[r²SCAN] ReTiB [P6̄2m]: bulk modulus = 271 GPa